First-principles data

r²SCAN run on hexagonal La3AgSiSe7 [P63], at T = 300 K finished: phonon thermal conductivity = 1.5 W m-1 K-1, κL (isotopically pure) = 1.5 W m-1 K-1, lattice thermal conductivity κL for 100 nm grains = 1.1 W m-1 K-1, lattice thermal diffusivity = 0.97 mm²/s, volumetric heat capacity at constant volume = 1.50 MJ/(m³ K), heat-capacity-weighted relative anharmonic linewidth (% of phonon frequency) = 1.5
r2SCAN+rVV10 run on orthorhombic Ba2MgAsP [Cmc21], at T = 600 K finished: phonon thermal conductivity = 1.2 W m-1 K-1, κL (isotopically pure) = 1.2 W m-1 K-1, lattice thermal conductivity κL for 100 nm grains = 0.96 W m-1 K-1, lattice thermal diffusivity = 0.94 mm²/s, volumetric heat capacity at constant volume = 1.31 MJ/(m³ K), heat-capacity-weighted relative anharmonic linewidth (% of phonon frequency) = 4.1
r2SCAN+rVV10 run on orthorhombic Ba2YAlS5 [Cmc21], at T = 600 K finished: phonon thermal conductivity = 1.4 W m-1 K-1, κL (isotopically pure) = 1.4 W m-1 K-1, lattice thermal conductivity κL for 100 nm grains = 1.2 W m-1 K-1, lattice thermal diffusivity = 0.92 mm²/s, volumetric heat capacity at constant volume = 1.56 MJ/(m³ K), heat-capacity-weighted relative anharmonic linewidth (% of phonon frequency) = 3.1
r2SCAN+rVV10 run on orthorhombic CuAsS2 [Pnma], at T = 300 K finished: a-axis phonon thermal conductivity κph = 3.4 W m-1 K-1, lattice thermal conductivity along the b axis = 3.8 W m-1 K-1, lattice thermal conductivity along [001] = 1.7 W m-1 K-1
r²SCAN run on cubic Gd3Bi5O12 [I-43m], at T = 300 K finished: phonon thermal conductivity = 1.4 W m-1 K-1, κL (isotopically pure) = 1.4 W m-1 K-1, lattice thermal conductivity κL for 100 nm grains = 1.0 W m-1 K-1, lattice thermal diffusivity = 0.68 mm²/s, volumetric heat capacity at constant volume = 2.04 MJ/(m³ K), heat-capacity-weighted relative anharmonic linewidth (% of phonon frequency) = 4.7
r²SCAN run on Mg2ZnTeO6 [R3], at 600 K finished: a-axis phonon thermal conductivity κph = 3.5 W m-1 K-1, lattice thermal conductivity along the b axis = 3.5 W m-1 K-1, lattice thermal conductivity along [001] = 3.2 W m-1 K-1
r2SCAN+rVV10 run on PuBr3-type DyCl3, at T = 600 K finished: phonon thermal conductivity = 1.6 W m-1 K-1, κL (isotopically pure) = 1.6 W m-1 K-1, lattice thermal conductivity κL for 100 nm grains = 1.3 W m-1 K-1, lattice thermal diffusivity = 0.90 mm²/s, volumetric heat capacity at constant volume = 1.74 MJ/(m³ K), heat-capacity-weighted relative anharmonic linewidth (% of phonon frequency) = 6.2
r2SCAN+rVV10 run on patronite VS4 [C2/c], at T = 300 K finished: a-axis phonon thermal conductivity κph = 14 W m-1 K-1, lattice thermal conductivity along the b axis = 1.1 W m-1 K-1, lattice thermal conductivity along [001] = 1.8 W m-1 K-1
r2SCAN+U run on ErCoO3 [Pnma], at 600 K finished: a-axis phonon thermal conductivity κph = 5.3 W m-1 K-1, lattice thermal conductivity along the b axis = 4.9 W m-1 K-1, lattice thermal conductivity along [001] = 5.0 W m-1 K-1
r2SCAN+rVV10 run on BaSnS2 [Pm], at 300 K finished: a-axis phonon thermal conductivity κph = 2.4 W m-1 K-1, lattice thermal conductivity along the b axis = 3.1 W m-1 K-1, lattice thermal conductivity along [001] = 2.8 W m-1 K-1
r2SCAN+rVV10 run on tetragonal ordered Cd0.75Zn0.25Te [I-42m], at T = 300 K finished: phonon thermal conductivity = 4.2 W m-1 K-1, κL (isotopically pure) = 4.3 W m-1 K-1, lattice thermal conductivity κL for 100 nm grains = 2.0 W m-1 K-1, lattice thermal diffusivity = 3.4 mm²/s, volumetric heat capacity at constant volume = 1.23 MJ/(m³ K), heat-capacity-weighted relative anharmonic linewidth (% of phonon frequency) = 2.0
r2SCAN+U run on hexagonal Ba3Fe2TiO9 [P63mc], at T = 600 K finished: a-axis phonon thermal conductivity κph = 1.9 W m-1 K-1, lattice thermal conductivity along the b axis = 1.9 W m-1 K-1, lattice thermal conductivity along [001] = 2.2 W m-1 K-1